Simulation summary

1. BaIrO₃ [P6₃mc], (101̄0) face, t_film = 9.9 Å: HISS (remark: doubtful) theoretical smallest direct gap 0.846 eV; vs measured: bulk BaIrO3 (9R, C2/m): optical gap = 0.15 eV (single crystal, approximate, gap opening below the 180 K magnetic transition)
2. Rb₂MgZn₂Se₄ [C2/m], (010) face, t_film = 6.0 Å: PBEsol theoretical smallest direct gap 0.669 eV
3. NaHF₂ [Pnnm], (001) face, t_film = 8.6 Å: PBEsol theoretical smallest direct gap 6.609 eV
4. MgSiPAs [Cc], (010) surface, 16.5 Å film: HSE06 theoretical smallest direct gap 1.679 eV
5. SnZrO3 [R-3], sheet, 2 layers: LDA theoretical smallest direct gap 3.052 eV
6. RaI₄ [P1̄]: OFR2 theoretical smallest direct gap 1.597 eV
7. NaH [Fm-3m], (001) surface, 14.3 Å film: HSE06@PBE theoretical smallest direct gap 4.762 eV
8. CdAs2 [P21/c]: HSE06 theoretical smallest direct gap 0.655 eV